- orthorhombic GaAlPAs [Pmm2, orthorhombic], neutral aluminum-on-phosphorus antisite defect (AlP), 32-atom cell, from the pure elements: DFT-PBEsol E$_f$ 3.43 eV
- tetragonal MgInAl [P4/nmm, tetragonal], neutral missing indium atom (VIn), 54-atom cell, from the pure elements: SevenNet-l3i5 (machine-learned potential) E$_f$ 0.22 eV
- orthorhombic TaNb$_3$Mo$_4$ [Pmmm, orthorhombic], neutral missing molybdenum atom (VMo) (next to 4 Nb and 4 Ta), 32-atom cell, from the pure elements: r2SCAN+SOC (remark: doubtful: it includes the strain energy of another functional's geometry) E$_f$ 3.38 eV
- tetragonal MgLa$_5$Sc$_2$ [I4mm, tetragonal], neutral scandium-on-magnesium antisite defect (ScMg), 32-atom cell, from the pure elements: DFT (LDA) (remark: doubtful: it includes the strain energy of another functional's geometry) E$_f$ 0.12 eV